Simulation summary

Compound  Space group  System  Theory  Remark  Result
gaseous MoBr(CO)4  -  name: bromotetracarbonylmolybdenum  ωB97X-D3(BJ)  -  Mo–Br interatomic distance 2.476 Å; shortest center-to-ligand Mo-C distance 1.988 Å; longest center-to-ligand Mo–C distance 2.110 Å; smallest Br–Mo–C valence angle 89 °; maximum Br-Mo-C angle 134 °; smallest angle between two Mo–C bonds at the same Mo atom 84 °
α-quartz silicon dioxide  P3221, no. 154  carbon-oxygen pair (C_Si–O_i), charge 0, atom: O with 1 C at 1.41 Å and 1 O at 1.46 Å, part of the defect  r2SCAN ΔSCF  such values missed their lab check  O 1s core-electron binding energy shift (ΔCEBE) relative to the pristine lattice 1.56 eV; initial-state O 1s binding-energy shift with respect to the pristine crystal 2.10 eV; final-state contribution to the O 1s core-level shift relative to the perfect crystal -0.54 eV
the gas-phase reaction S(NEt2)2 → S(NHEt)(NEt2) + C2H4  -  -  PBE0-D3(BJ)  not checked against measurements  molar enthalpy of reaction, Δ_rH_m, at 298 K 90.3 kJ mol⁻¹; molar reaction entropy Δ_rS_m at 298 K and 1 bar 168 J/(mol K)
SiCl4 adsorbed on bare Ta(110)  -  coverage 0.81 per nm², intact  rev-vdW-DF2  the same calculation in r2SCAN+rVV10 missed its lab check; at best metastable, as a reacted form is lower in r2SCAN+rVV10  E_ad (negative values indicate attraction to the surface) -0.39 eV
TiAlN2  I41/amd  Sn migration by the interstitial mechanism, an ordered alloy  RPBE on r2SCAN geometries  not checked against measurements; a lower, disordered structure isn't counted  activation energy for migration in three dimensions 1.45 eV; solution energy at the highest saddle point, relative to bulk Sn 15.03 eV; energy cost of the true interstitial over the most stable form, where it replaces a host atom on its site 0.83 eV; interstitial migration energy E_m along a path that never takes a substitutional site 0.93 eV
the gas-phase dissociation ZnMe(OMe)⁻ → ZnMe + OCH3⁻  -  -  ωB97M-V//ωB97X-D3(BJ)  not checked against measurements; the ion is at best metastable  energy change on dissociation at 0 K 2.04 eV
a-Si3N4 surface at coverages of 4.3 nm⁻² for NH2 and 4.3 nm⁻² for NH  -  surface N atom (bonded to 3 Si, and to W of the adsorbate; 1.5 Å below the adsorbate-free surface's top heavy atom) beside intact adsorbed WF6, coverage = 0.86/nm2  r2SCAN+rVV10  one small patch, and a learned potential made the glass; the surface is metastable, as it has a lower form; partly dissociated, with a bond stretched by over 18%  length of the shortest nitrogen–silicon bond 1.80 Å; longest N–Si bond length 1.90 Å; substrate–adsorbate bond distance d(N–W) 2.18 Å
a-InZnO (In:Zn = 1:2)  -  metal with the most spin at an O vacancy (charge +1)  LAK on r2SCAN geometries  not checked against measurements; a learned potential made the glass; the isotropic part lacks core polarization; such forms are almost never the stable ones; most sites may ionize in a larger cell; some sites aren't minima in HSE06  isotropic ¹¹⁵In hyperfine coupling (mean over 12 sites where that is In) 2232 MHz; ¹¹⁵In isotropic hyperfine constant A_iso (lowest of the 12 sites at which that atom is In) 1192 MHz; ¹¹⁵In isotropic hyperfine constant A_iso (highest of the 12 sites at which that atom is In) 3681 MHz; scatter (1σ) of the isotropic ¹¹⁵In hyperfine coupling (over 12 sites where that is In) 666 MHz
adsorbate-free (111) surface of CoSi2 with Si/Co/Si as its top three atomic layers  -  C atom (bonded to H, C and S, and to Si of the surface; one of 2 alike) of intact adsorbed thiophene, coverage = 0.91/nm2  PBEsol ΔSCF on r2SCAN+rVV10 geometries  not checked against measurements  core-level C 1s binding-energy shift (relative to C bonded to H, C and S in gaseous thiophene, after adding the adsorbate-free surface's work function) -0.98 eV
amorphous In-Ga oxide (In:Ga = 1:5)  -  O atom (bonded to 3 Ga; 2.83 Å from the defect) at an O vacancy holding one H (charge -1; as H on metal; the missing O was bonded to 1 In and 2 Ga; nearest metals Ga at 1.9 Å, In at 2.0 Å, Ga at 2.4 Å, Ga at 3.4 Å and Ga at 3.6 Å)  HSE06 on r2SCAN geometries  such values missed their lab check; a learned potential made the glass; metals trap two of the electrons, and in HSE06 such forms are almost never as stable as charge +1  nuclear quadrupole coupling constant C_Q of ¹⁷O 5.88 MHz
amorphous-phase InGaZnO4  -  O atom (bonded to 2 In and 2 Ga; 3.44 Å from the defect) at interstitial H (charge -1; as a hydroxyl; nearest metals Zn at 2.2 Å, Zn at 2.3 Å, Ga at 2.4 Å, In at 2.7 Å and In at 3.0 Å)  r2SCAN  such values missed their lab check; a learned potential made the glass; it may ionize in a larger cell; metals trap two of the electrons, and in HSE06 such forms are almost never as stable as charge +1; includes a lasting rearrangement of the glass  nuclear quadrupole coupling constant C_Q of ¹⁷O -1.94 MHz; quadrupolar asymmetry parameter η_Q 0.33
niobium disilicide  P6222, no. 180  phosphorus substituting for silicon (PSi)  PBEsol  not checked against measurements  defect formation energy relative to the lowest-energy P site at the Nb-rich limit where a native defect becomes spontaneous 0.00 eV; defect formation energy relative to the lowest-energy P site at the Si-rich limit where a native defect becomes spontaneous 0.00 eV; E_f − E_f,min for P sites at mid-range chemical potentials 0.00 eV